evGW@r²SCAN gives Sr₃MoO₆ (C2/m) (under an applied pressure of 10 GPa) a strong-absorption edge at α = 10 × 10⁴ cm⁻¹ of 5.180 eV, a reflectivity R(λ = 589 nm) of 11.93 %, an optical constant n at 589 nm of 2.055, an optical extinction coefficient at a wavelength of 589 nm of 0.000, an optical constant n at 193 nm of 2.229 and an optical extinction coefficient at a wavelength of 193 nm of 1.456. r²SCAN+D3(BJ) predicts that C₆H₁₄S₅ (C2) (under an applied pressure of 3 GPa) has a hole effective mass m_h* harmonically averaged over directions of 1.402 m₀.